{"formula": "rhombohedral Fe₂MgLa₄O₁₂", "sg": "R3̄", "case": "element: O", "xc": "r2SCAN+U", "energy to create one oxygen vacancy on a crystal facet [eV]": 1.19}
{"formula": "orthorhombic Fe₂YO₅", "sg": "Pmmn", "xc": "r2SCAN+U", "energy to create one oxygen vacancy on a crystal facet [eV]": 0.30}